Within r2SCAN, an O vacancy near the interface of Al2O3 on As-terminated In0.5Ga0.5As(001) (3.6 Å into the amorphous Al2O3 from interface 2, the lower As-terminated (001) face of In0.5Ga0.5As against Al2O3, at a site bonded to 3 Al) (remark: one site in one model; one charge is only metastable; includes a wider rearrangement of the stack; a lower structure may be missing; the same calculation in HSE06 missed its lab check) is found to have an ε(+2/+1) − E_VBM, In₀.₅Ga₀.₅As of 1.40 eV.